First-principles data

Calculations on one Zr atom on free-standing monolayer 1T-HfSe2 with one Se vacancy in the upper face (at the transition state for passing through) with r2SCAN+rVV10 (remark: the spin state depends on the k-mesh) yield a Hirshfeld atomic spin moment, Zr of 0.45 μ_B and a total magnetization of 0.0 μ_B.